Computed values

When a neutral Se interstitial in RbAg3Se2 in C2/m (36-atom cell, from the pure elements) is calculated with LDA (remark: doubtful: it includes the strain energy of another functional's geometry), the formation energy is 0.63 eV. We ran r2SCAN on a neutral Al-on-La antisite in LaY2AlC in P4/mmm (40-atom cell, from the pure elements) and found that its formation energy is 1.33 eV.